First-principles data

* CoFeIP, free-standing 2D crystal: r2SCAN (remark: doubtful) WF 3.06 eV
* GeSeTe, free-standing 2D crystal, -1% biaxial strain in its plane: HSE12s WF 5.30 eV